DFT results

Formula  Symmetry  Case  Method  Calculated band gap [eV]  lab value
hexagonal zirconium disulfide  #186  +3% [11-20] uniaxial strain, lateral dimensions fixed  HISS  2.33  unstrained ZrS2 (P-3m1): band gap 1.82 eV